| crystal | symmetry | system | functional | remark | result |
|---|---|---|---|---|---|
| Cu2Ag | P4/nmm | on the lattice of Cu2Sn | GGA-PBEsol | - | c-axis resistivity scaling figure of merit (ρ0λ) 8.928 10⁻¹⁶ Ω m² |
| tetragonal ZnSc3Ru2 | P4/mmm | - | GGA-PBEsol | - | near-Fermi-level density of states (DOS, window half-width ≈ 0.2 eV) 0.630 states/eV per atom; VRH shear modulus G 50.55 GPa; polycrystalline Young's modulus (Hill) 132.8 GPa; c11 206.2 GPa; c12 90.67 GPa; c13 83.88 GPa |
| trigonal BiSbSSe2 | P3m1 | - | rVV10 | - | lowest ω_opt(Γ) (< 0 if imaginary) 42.17 1/cm |
| HfAg5 | P4/mmm | -1% biaxial strain in the (001) plane | HSE06 hybrid DFT | - | near-Fermi-level density of states (DOS, window half-width ≈ 0.2 eV) 0.433 states/eV per atom; E_strained − E_unstrained 0.884 meV/atom; half-trace of the in-plane stress tensor (compression negative) -1.052 GPa |
| orthorhombic ScRhCuAu | Pmmm | - | HSEsol | - | calculated E_gap 0.00 eV |
| trigonal Ca3As2 | P-3m1 | - | GGA-PBEsol | doubtful | ε(0) 17.1 |
| monoclinic Sr2Zr3O8 | C2/m | - | GGA-PBEsol | doubtful: two programs disagree under PBEsol | E_form -3.36 eV/atom |
| CsIBr6 | R-3m | on the lattice of CsICl6 | r2SCAN meta-GGA | without LO-TO splitting | highest-frequency Γ mode without LO–TO splitting 194 1/cm |
| Pt4AlGe3 | Pm | - | GGA-PBEsol | - | near-Fermi-level density of states (DOS, window half-width ≈ 0.4 eV) 0.238 states/eV per atom; VRH shear modulus G 67.13 GPa; polycrystalline Young's modulus (Hill) 178.1 GPa; max. Γ phonon freq. (computed cell) 354.1 1/cm; isotropic Poisson ratio (VRH) 0.326; longitudinal wave velocity of the polycrystalline aggregate 4.415 km/s |
| tetragonal Cu2YGaS4 | I-4 | - | r2SCAN meta-GGA | - | mean atomic volume 20.8 Å³ per atom |
| orthorhombic BaCdMgTe3 | Cmcm | - | DD-PBE0 | - | calculated minimum direct band gap 1.663 eV |
| orthorhombic WInO4 | Cmmm | +1% biaxial strain in the (001) plane | r2SCAN meta-GGA | - | near-Fermi-level density of states (DOS, window half-width ≈ 0.2 eV) 0.175 states/eV per atom; E_strained − E_unstrained 2.309 meV/atom; half-trace of the in-plane stress tensor (compression negative) 3.081 GPa |